Calculated properties

formula; system; method; remark; log10 of the equilibrium fractional coverage by the intact molecule at 250 °C, ignoring reactions
bare W(110); "HfI4 adsorbed on a full inhibitor layer of aniline (bound by aniline → C6H6N* + ½ H2; 2.7 per nm²), less one molecule per cell,, 1.48 nm² cell, gas at 10 Pa"; transition-state theory on rev-vdW-DF2//r2SCAN+rVV10; "not checked against measurements; with estimated vibrations"; 0.0